Relaxed structures from a DFT study of Zn on Al's site at the Al core of the 90° Shockley partial in AlAs (F-43m)

They can include metastable forms and reference structures, such as a clean host or a free molecule. Learned potentials proposed many of the starting structures, and made any amorphous part.

The defect in the dipole's cell (Al287As288Zn, net moment 1 μB), relaxed in r2SCAN:
576
Lattice="19.6482 -19.728 0.0167 22.0094 19.728 -0.0284 0 0 16.0645" pbc="T T T"
As 15.682 -13.556 0.01
Al 18.01 -12.733 0.01
Al 24.932 -12.71 0.01
As 10.991 -10.267 0.021
As 17.98 -10.269 0.008
As 24.9 -10.257 0.003
Al 20.305 -9.45 0.007
As 20.341 -6.987 0.007
As 27.227 -6.997 0.002
Al 22.662 -6.162 0.005
Al 29.538 -6.218 0.025
Al 8.612 -6.131 0.013
Al 15.718 -6.146 0.003
As 36.278 -3.798 -0.007
As 8.521 -3.676 0.008
As 15.847 -3.689 0
As 22.793 -3.697 0.002
As 29.605 -3.748 0.019
Al 3.812 -2.867 0.003
Al 18.208 -2.868 0.005
As 18.561 -0.424 0.011
Al 1.1 0.418 0.007
Al 7.937 0.418 0
As 35.475 2.832 0.009
As 21.194 2.875 0
Al 23.522 3.713 -0.003
Al 37.801 3.71 -0.015
Al 16.69 3.754 -0.002
As 30.653 6.117 0.039
As 16.753 6.197 0.01
As 23.634 6.172 0.001
Al 19.047 7 0.003
Al 25.963 6.987 0.006
Al 32.991 6.973 0.003
As 12.153 9.421 -0.007
As 19.067 9.452 0.008
As 26 9.451 0.001
Al 14.454 10.213 0.032
Al 21.365 10.281 -0.003
Al 28.327 10.276 0.011
As 21.323 12.741 -0.008
As 28.3 12.741 -0.008
Al 16.719 13.48 -0.001
Al 23.63 13.565 -0.013
Al 18.884 16.828 -0.023
As 3.436 -0.42 0.058
Al 30.636 3.635 0.1
As 14.429 12.662 0.076
Al 31.921 -3.021 0.231
Al 13.971 0.608 0.239
As 32.478 -0.611 0.744
Al 11.628 0.661 1.3
As 34.78 -0.617 1.75
As 12.249 -3.562 1.869
As 28.851 -0.474 1.943
Al 24.369 0.429 1.937
As 10.967 2.937 1.911
As 16.98 -16.842 2.012
Al 19.295 -16.014 2.016
As 19.177 -13.557 2.015
As 26.08 -13.541 1.996
Al 14.481 -12.759 2.019
Al 21.491 -12.738 2.014
As 14.477 -10.277 2.014
As 21.455 -10.278 2.012
As 28.334 -10.272 1.994
Al 23.764 -9.453 2.014
Al 30.65 -9.528 2.015
Al 9.831 -9.403 2.033
Al 16.816 -9.447 2.017
As 30.643 -7.09 2.017
As 16.857 -6.978 2.022
As 23.791 -6.993 2.01
As 9.844 -6.911 2.019
Al 19.196 -6.16 2.017
Al 26.099 -6.186 2.009
Al 12.191 -6.052 1.958
As 5.026 -3.679 2.02
As 19.33 -3.697 2.021
As 26.196 -3.721 2.002
Al 35.15 -3.05 2.018
Al 21.67 -2.861 2.007
Al 28.502 -2.934 2.018
Al 7.355 -2.821 2.046
Al 14.696 -2.818 1.991
As 22.018 -0.41 1.99
Al 4.632 0.432 2.037
Al 17.51 0.411 2.049
Al 39.325 0.434 1.968
As 4.233 2.873 1.991
As 17.759 2.868 2.014
As 24.695 2.878 1.994
Al 34.199 3.588 2.02
Al 6.512 3.733 1.973
Al 20.063 3.702 2.013
Al 27.06 3.682 2.003
Al 13.212 3.793 1.95
As 34.151 6.084 2.002
As 13.29 6.231 2.01
As 20.175 6.162 2.012
As 27.142 6.151 2.01
Al 8.731 7.011 1.982
Al 15.594 6.983 2.017
Al 22.483 6.997 2.01
Al 29.487 6.962 2.05
As 15.612 9.43 2.034
As 29.516 9.447 2.02
As 22.52 9.46 2.008
Al 17.906 10.25 2.017
Al 24.836 10.286 2.007
As 17.868 12.706 2.017
As 24.808 12.751 1.999
Al 20.157 13.546 2.002
Al 27.129 13.585 2.001
As 20.039 16.006 1.986
Al 22.327 16.849 1.981
As 21.996 19.305 1.983
Al 32.933 -6.311 2.126
As 7.019 -0.37 2.127
As 15.221 -0.418 2.089
As 31.767 2.783 2.155
As 32.891 -3.872 2.267
Al 31.08 0.412 2.478
As 11.643 -0.352 3.663
Al 11.168 -2.759 3.935
As 38.119 -0.423 3.917
Al 27.702 0.416 3.899
Al 35.74 0.418 3.886
Zn 9.914 3.814 3.932
As 20.45 -16.85 4.021
Al 22.754 -16.023 4.022
As 15.68 -13.565 4.021
As 22.636 -13.568 4.02
Al 24.941 -12.751 4.014
Al 18.009 -12.739 4.021
As 10.993 -10.276 4.034
As 17.982 -10.277 4.02
As 24.89 -10.296 4.017
Al 20.306 -9.457 4.019
Al 27.194 -9.497 4.01
Al 13.318 -9.4 4.014
As 27.185 -7.054 4.017
As 20.345 -6.995 4.018
As 13.338 -6.91 3.993
Al 29.5 -6.342 4.025
Al 22.662 -6.165 4.016
Al 15.7 -6.123 4.028
Al 8.681 -6.03 4.03
As 29.492 -3.92 4.01
As 36.286 -3.772 4.049
As 15.801 -3.657 4.038
As 22.788 -3.704 4.012
As 8.703 -3.517 4.029
Al 3.798 -2.876 4.02
Al 18.184 -2.853 4.026
Al 25.105 -2.878 4.007
As 3.461 -0.422 4.011
As 25.401 -0.421 3.978
Al 1.135 0.426 3.996
Al 14.007 0.423 4.042
Al 20.911 0.421 4.029
As 28.214 2.84 4.033
As 14.3 2.879 3.962
As 21.208 2.874 4.014
As 35.454 2.86 4.008
As 7.61 3.022 4.002
Al 16.606 3.684 4.01
Al 23.536 3.71 4.005
Al 37.798 3.702 3.985
As 16.715 6.145 4.023
As 9.859 6.235 3.966
As 23.648 6.174 4.012
Al 12.132 7.018 4.009
Al 19.018 6.968 4.018
Al 25.976 6.999 4.015
Al 32.992 6.961 4.018
As 19.053 9.427 4.02
As 12.156 9.459 4.019
As 26.021 9.471 4.012
Al 14.465 10.209 4.049
Al 21.353 10.267 4.016
Al 28.352 10.314 4.02
As 21.316 12.728 4.009
As 28.356 12.8 4.005
Al 16.723 13.498 4.034
Al 23.622 13.557 4.004
As 23.501 16.016 3.991
Al 18.883 16.851 3.985
As 18.567 -0.41 4.083
As 30.649 6.11 4.082
As 14.451 12.647 4.093
Al 7.927 0.656 4.185
Al 30.622 3.628 4.15
Al 31.702 -3.046 4.27
As 31.188 -0.626 4.803
Al 10.511 0.676 5.553
As 28.876 -0.619 5.781
As 34.808 -0.481 5.926
Al 39.306 0.423 5.934
As 16.961 -16.851 6.022
Al 19.285 -16.024 6.027
As 19.169 -13.565 6.031
As 26.077 -13.532 6.034
Al 14.516 -12.721 6.03
Al 21.485 -12.746 6.029
As 14.493 -10.251 6.018
As 21.447 -10.286 6.029
As 28.336 -10.269 6.026
Al 23.756 -9.463 6.021
Al 30.647 -9.505 6.043
Al 9.831 -9.408 6.042
Al 16.829 -9.44 6.026
As 16.871 -6.978 6.022
As 23.776 -7.007 6.026
As 9.842 -6.916 6.038
Al 19.206 -6.161 6.025
Al 26.085 -6.215 6.026
Al 12.189 -6.063 6.02
As 26.157 -3.761 6.024
As 5.014 -3.7 6.022
As 19.34 -3.703 6.021
As 12.243 -3.572 6.016
Al 28.466 -3.04 6.007
Al 21.678 -2.866 6.022
Al 35.126 -2.947 6.038
Al 7.338 -2.841 6.024
As 22.035 -0.418 6.027
Al 4.523 0.431 6.035
Al 24.352 0.44 6.005
As 4.226 2.881 6.024
As 17.739 2.867 6.02
As 24.68 2.888 6.02
As 10.975 2.995 5.959
Al 6.507 3.744 6.017
Al 13.267 3.728 5.998
Al 20.055 3.693 6.016
Al 27.032 3.705 6.019
As 13.285 6.182 6.002
As 20.17 6.156 6.024
As 27.133 6.168 6.029
As 34.198 6.162 6.025
Al 8.733 7.01 5.962
Al 15.585 6.969 6.033
Al 22.482 6.989 6.019
As 22.518 9.452 6.021
As 29.511 9.462 6.035
Al 17.907 10.235 6.03
Al 24.835 10.277 6.019
As 17.878 12.688 6.029
As 24.803 12.74 6.011
Al 20.159 13.552 6.015
Al 27.123 13.569 6.01
As 20.041 16.016 5.996
Al 22.33 16.857 5.997
As 22.012 19.316 5.968
As 30.641 -7.064 6.055
Al 32.942 -6.302 6.112
Al 14.659 -2.79 6.061
As 6.832 -0.418 6.09
Al 17.355 0.422 6.067
Al 34.277 3.698 6.051
Al 29.475 6.983 6.065
As 15.609 9.418 6.055
As 32.909 -3.859 6.198
As 14.954 -0.34 6.171
As 31.945 2.835 6.174
Al 32.595 0.455 6.489
As 10.206 -0.429 7.742
Al 10.846 -2.814 7.945
Al 27.94 0.421 7.916
Al 35.964 0.399 7.886
As 20.436 -16.854 8.037
Al 22.736 -16.022 8.042
As 15.682 -13.556 8.041
As 22.637 -13.561 8.037
Al 18.011 -12.733 8.041
Al 24.931 -12.706 8.024
As 17.98 -10.27 8.039
As 24.9 -10.254 8.032
Al 20.305 -9.451 8.037
Al 27.209 -9.452 8.028
Al 13.327 -9.427 8.031
As 13.368 -6.953 8.007
As 20.342 -6.988 8.039
As 27.227 -6.996 8.038
Al 22.662 -6.162 8.035
Al 15.719 -6.146 8.03
As 36.279 -3.798 8.025
As 15.85 -3.689 8.024
As 22.793 -3.697 8.033
Al 3.821 -2.864 8.041
Al 18.211 -2.867 8.032
Al 25.115 -2.864 8.025
As 18.569 -0.424 8.019
As 25.558 -0.417 7.954
As 38.267 -0.434 7.971
Al 1.124 0.42 8.029
Al 20.892 0.424 8.012
As 35.476 2.833 8.041
As 7.633 2.893 8.018
As 21.196 2.875 8.027
As 28.244 2.861 8.005
As 14.418 3.021 8.026
Al 23.524 3.714 8.026
Al 37.802 3.71 8.016
Al 9.896 3.778 7.973
Al 16.698 3.761 8.039
As 9.85 6.221 7.986
As 16.756 6.203 8.042
As 23.635 6.173 8.032
Al 12.159 6.981 8.013
Al 19.05 7.003 8.035
Al 25.964 6.988 8.038
Al 32.991 6.972 8.036
As 12.154 9.423 8.024
As 19.069 9.456 8.041
As 26 9.452 8.033
Al 21.368 10.284 8.03
Al 28.327 10.276 8.044
As 21.326 12.745 8.025
As 28.299 12.742 8.027
Al 16.72 13.48 8.031
Al 23.633 13.569 8.021
As 23.518 16.03 8.006
Al 18.885 16.829 8.008
As 10.991 -10.267 8.055
Al 29.538 -6.218 8.056
Al 8.612 -6.137 8.05
As 8.522 -3.681 8.053
As 29.604 -3.748 8.052
As 3.475 -0.412 8.075
Al 7.933 0.434 8.098
Al 30.636 3.635 8.132
As 30.653 6.117 8.071
Al 14.455 10.214 8.062
As 14.43 12.663 8.108
Al 31.921 -3.021 8.264
Al 13.979 0.627 8.286
As 32.477 -0.611 8.777
Al 11.663 0.625 9.412
As 34.78 -0.618 9.781
As 12.265 -3.583 9.897
As 16.979 -16.843 10.043
Al 19.294 -16.014 10.047
As 19.177 -13.557 10.046
As 26.066 -13.521 10.024
Al 21.49 -12.736 10.044
As 14.477 -10.277 10.045
As 21.453 -10.277 10.043
As 28.335 -10.272 10.033
Al 23.761 -9.451 10.043
Al 30.652 -9.527 10.044
Al 16.816 -9.447 10.048
As 23.789 -6.992 10.043
Al 19.196 -6.159 10.047
Al 26.097 -6.183 10.042
Al 12.196 -6.066 9.987
As 26.195 -3.719 10.036
Al 21.67 -2.86 10.037
Al 14.708 -2.815 10.019
As 28.849 -0.473 9.977
As 22.018 -0.409 10.017
Al 24.369 0.43 9.967
Al 39.33 0.434 9.993
As 4.225 2.871 10.03
As 10.972 2.941 9.973
As 17.777 2.87 10.044
As 24.696 2.879 10.024
Al 20.076 3.705 10.044
Al 27.061 3.682 10.035
Al 6.487 3.762 10
Al 13.241 3.799 10.009
As 34.151 6.083 10.035
As 13.296 6.234 10.041
As 20.18 6.165 10.044
As 27.142 6.151 10.041
Al 8.716 7.015 9.992
Al 22.487 7 10.042
As 22.523 9.462 10.04
Al 17.907 10.251 10.049
Al 24.839 10.289 10.04
As 17.868 12.707 10.049
As 24.811 12.754 10.032
Al 20.158 13.547 10.034
Al 27.132 13.591 10.037
As 20.04 16.007 10.018
Al 22.328 16.85 10.013
As 22.003 19.306 10.001
Al 14.481 -12.759 10.051
Al 9.83 -9.402 10.067
As 30.642 -7.09 10.05
As 16.857 -6.977 10.052
As 9.844 -6.911 10.056
As 5.032 -3.673 10.057
As 19.33 -3.696 10.05
Al 35.15 -3.05 10.05
Al 28.502 -2.934 10.051
Al 7.358 -2.797 10.092
As 15.272 -0.421 10.094
Al 4.643 0.428 10.082
Al 17.547 0.41 10.066
Al 34.199 3.587 10.052
Al 15.604 6.987 10.05
Al 29.487 6.962 10.082
As 15.612 9.432 10.067
As 29.516 9.447 10.053
Al 32.933 -6.311 10.157
As 7.017 -0.349 10.211
As 31.766 2.783 10.187
As 32.891 -3.872 10.3
Al 31.079 0.412 10.511
As 11.804 -0.393 11.709
As 38.122 -0.423 11.944
Al 27.699 0.417 11.932
Al 35.742 0.417 11.916
Al 24.931 -12.742 12.049
As 24.885 -10.29 12.05
Al 27.189 -9.494 12.044
Al 13.319 -9.402 12.047
As 27.184 -7.053 12.05
As 13.34 -6.913 12.027
Al 22.66 -6.164 12.049
As 29.491 -3.92 12.042
As 22.785 -3.702 12.045
Al 25.102 -2.876 12.039
Al 11.204 -2.761 11.962
As 3.44 -0.423 12.039
As 25.396 -0.419 12.011
Al 1.123 0.424 12.024
As 14.331 2.865 11.999
As 21.216 2.875 12.047
As 35.454 2.86 12.04
As 7.563 3.018 12.03
Al 16.628 3.687 12.042
Al 23.541 3.711 12.038
Al 37.797 3.702 12.017
Al 9.865 3.793 11.99
As 9.855 6.237 11.997
As 23.651 6.176 12.044
Al 12.156 7.013 12.046
Al 25.978 7.002 12.047
As 26.024 9.474 12.044
Al 21.354 10.267 12.048
As 21.315 12.728 12.042
As 28.362 12.806 12.039
Al 23.62 13.556 12.037
As 23.498 16.015 12.023
Al 18.881 16.85 12.016
As 20.442 -16.851 12.054
Al 22.744 -16.022 12.058
As 15.68 -13.564 12.054
As 22.631 -13.566 12.053
Al 18.009 -12.738 12.053
As 10.994 -10.277 12.067
As 17.981 -10.276 12.052
Al 20.305 -9.455 12.052
As 20.343 -6.993 12.051
Al 29.5 -6.342 12.058
Al 15.701 -6.123 12.059
Al 8.686 -6.01 12.065
As 36.285 -3.774 12.08
As 15.805 -3.658 12.068
As 8.717 -3.493 12.069
Al 3.792 -2.874 12.054
Al 18.188 -2.852 12.057
As 18.58 -0.411 12.113
Al 14.098 0.394 12.071
Al 20.92 0.422 12.061
As 28.213 2.841 12.066
As 16.723 6.146 12.056
As 30.649 6.11 12.114
Al 19.024 6.971 12.05
Al 32.992 6.961 12.05
As 19.054 9.428 12.052
As 12.149 9.452 12.052
Al 14.463 10.204 12.082
Al 28.355 10.319 12.053
As 14.447 12.642 12.125
Al 16.721 13.495 12.066
Al 30.622 3.628 12.183
Al 31.702 -3.046 12.303
Al 8.048 0.621 12.295
As 31.188 -0.626 12.836
Al 10.371 0.612 13.399
As 28.875 -0.619 13.813
Al 28.465 -3.04 14.039
As 34.81 -0.481 13.957
Al 24.349 0.441 14.041
Al 39.302 0.422 13.966
As 10.982 2.939 13.962
Al 13.272 3.722 14.016
Al 20.064 3.693 14.049
As 13.29 6.176 14.039
Al 8.719 7.007 14.022
As 24.8 12.737 14.043
Al 20.157 13.55 14.047
Al 27.12 13.569 14.04
As 20.037 16.014 14.028
Al 22.326 16.856 14.028
As 22.004 19.315 14
As 16.957 -16.852 14.055
Al 19.279 -16.024 14.06
As 19.167 -13.564 14.064
As 26.064 -13.523 14.071
Al 14.516 -12.72 14.063
Al 21.483 -12.744 14.064
As 21.444 -10.284 14.062
As 28.337 -10.274 14.053
As 14.493 -10.249 14.053
Al 23.753 -9.463 14.058
Al 30.647 -9.506 14.08
Al 9.831 -9.405 14.073
Al 16.829 -9.438 14.06
As 30.64 -7.065 14.087
As 16.869 -6.976 14.056
As 23.774 -7.006 14.06
As 9.843 -6.913 14.068
Al 32.942 -6.303 14.145
Al 19.205 -6.159 14.059
Al 26.083 -6.213 14.058
Al 12.191 -6.062 14.055
As 26.156 -3.76 14.055
As 5.008 -3.704 14.052
As 19.338 -3.701 14.057
As 12.252 -3.575 14.055
Al 21.676 -2.865 14.056
Al 35.126 -2.947 14.07
Al 7.321 -2.809 14.056
Al 14.667 -2.795 14.094
As 6.744 -0.413 14.116
As 22.03 -0.416 14.067
Al 4.474 0.417 14.082
Al 17.379 0.419 14.106
As 4.217 2.876 14.053
As 17.752 2.864 14.053
As 24.68 2.889 14.055
Al 27.032 3.705 14.053
Al 34.277 3.698 14.083
Al 6.491 3.757 14.064
As 20.173 6.156 14.057
As 27.133 6.168 14.062
As 34.199 6.162 14.057
Al 15.591 6.967 14.066
Al 22.483 6.988 14.052
Al 29.475 6.984 14.097
As 15.608 9.416 14.087
As 22.518 9.451 14.053
As 29.512 9.462 14.067
Al 17.906 10.234 14.062
Al 24.835 10.275 14.051
As 17.876 12.686 14.062
As 32.909 -3.861 14.23
As 14.998 -0.352 14.215
As 31.945 2.835 14.206
Al 32.596 0.455 14.52
As 10.215 -0.413 15.685
Al 27.94 0.421 15.949
Al 35.964 0.398 15.919
As 13.365 -6.948 16.046
Al 10.839 -2.783 15.964
As 25.558 -0.417 15.988
As 38.267 -0.434 16.006
As 7.64 2.883 16.036
As 28.244 2.861 16.038
As 14.413 3.006 16.046
Al 9.906 3.765 15.988
As 9.851 6.211 16.022
Al 12.156 6.978 16.049
As 23.511 16.025 16.038
As 20.433 -16.854 16.07
Al 22.733 -16.022 16.072
As 22.636 -13.561 16.072
Al 27.209 -9.453 16.06
Al 13.326 -9.423 16.066
Al 25.115 -2.864 16.058
Al 20.886 0.423 16.055
